Calculated properties

formula & theory & remark & result \\
\hline
Pd on Te's site in free-standing monolayer 2H-MoTe2 & r²SCAN+rVV10 & not checked against measurements & formation energy when neutral (from fcc Pd and solid Te) 2.26 eV \\
cobalt atom replacing tungsten next to a missing selenium atom in a free-standing 2H-WSe$_{2}$ monolayer & DFT-HSE06 & a hybrid suits the metal reservoir poorly; a lower bound, as the guest's own compounds aren't counted; not checked against measurements & formation energy of the neutral defect (W-rich, Co from hcp Co) 3.92 eV; formation energy of the neutral defect (Se-rich, Co from hcp Co) 2.95 eV \\
O on an outer site of S in free-standing monolayer TiS3 & r²SCAN+rVV10 & not checked against measurements & E$_{f}$ (q = 0) relative to O$_{2}$ gas and α-S -1.32 eV \\
Pd_Se substitutional impurity in unsupported 2D penta-PdSe$_{2}$ & r²SCAN+rVV10 & not checked against measurements & formation energy when neutral (from fcc Pd and solid Se) 2.13 eV; energy of formation when neutral, selenium-rich environment 2.64 eV; energy of formation when neutral, palladium-rich environment 1.88 eV \\